Computed values

At the transition-state theory on r²SCAN+rVV10 level, the reaction O-H* + Zr(NMe2)4 → O-Zr(NMe2)3* + HNMe2 (with further changes of bonds; Zr(NMe2)4 = tetrakis(dimethylamido)zirconium) on TiN(111) surface with a full O monolayer at bulk-continuation N sites, one in three O present as O-H (0.93 nm² slab cell, gas phase at 10 Pa) (remark: this method missed its lab check on sticking probabilities; a lower, reacted state exists; an upper limit; no saddle was found) shows a log10 of the fraction of impinging molecules that react at 250 °C of 0.0.